{"formula": "BaCuAuGe2", "sg": "I-4m2", "xc": "r2SCAN", "unscreened Drude ħω_p [eV]": 5.14, "minimum unscreened ħω_p over polarizations [eV]": 4.83, "energy of the lowest-lying plasmon [eV]": 12.61, "solar absorptance αs (opaque) [%]": 47, "daylight transmittance of a 10 nm film [%]": 32, "hyperbolic bandwidth [eV]": 0.00}